Calculated properties

bare NiSi(010), in the setting Pnma, whose b is the shortest axis, surface Ni atom (bonded to 4 Si, and to S of the adsorbate; 0.1 Å above the adsorbate-free surface's top heavy atom) beside reacted SOCl2 (split into OS (on Ni and Si) and 2 × Cl (on Si)), coverage 0.89 per nm²; RPBE ΔSCF on r2SCAN+rVV10 geometries (remark: its lab check passed, but had no case like this; the thin slab distorts; the surface is metastable, as it has a lower form; other products may be lower); Ni 2p3/2 chemical shift referenced to the substrate's own Ni 2p3/2 line -0.72 eV